First-principles data

According to linear response in LDA, V<sub>3</sub>Cr<sub>3</sub>Ge<sub>2</sub> (space group R32, no. 155) has a largest Stoner factor of 0.75. At the DFT (r2SCAN) level, the (001) surface of ZrRhCu (space group Pnma, no. 62) shows a surface energy of 1.81 J/m².